Calculated properties

r2SCAN meta-GGA predicts that In4PSb3 in Amm2 has a min. optical phonon freq. at Γ (imag. as negative) of 32.09 cm^-1, an average κL at 300 K of 10.04 W/(m K) and an orientation-averaged phonon thermal conductivity at 300 K for isotopically pure material of 10.08 W/(m K).
HSE06 hybrid DFT predicts that Nb2TaS2Se4 in P3m1 has a density of states N(E) averaged over approximately EF ± 0.2 eV of 0.514 states/eV per atom.
B1WC predicts that InBPSb in R3m has a calculated minimum direct band gap of 1.420 eV.
PET-OMat-S+D3(BJ) (machine-learned potential) gives Zn2MgTe3 in Cmc21 a cell volume per atom of 30 Å³ per atom.